DFT results

r2SCAN run on GaCuZr in P-6m2, hexagonal, substitutional Sc impurity at the Zr site (site 1 of 2), substituted fraction x = 1/12 finished: energy of substitution = 0.0 eV
PBEsol run on FeCo7Ni2 in P-1, Ru substituting for Co (next to 9 Co, 1 Fe and 2 Ni), 1 in 21 finished: energy of substitution = 0.7 eV